Calculated properties

monoclinic Sc₃In₃Ga₂N₈ [#10], substitutional Mg on the Ga site (MgGa) (site 2 of 2), substitution level 1/4 / HSE06 (remark: doubtful: the cell isn't fully relaxed) / substitutional energy -0.22 eV
NiAs-type SnCu [P63/mmc], Si substituting for Sn, 1 in 16 / BEEF-vdW / substitutional energy 0.69 eV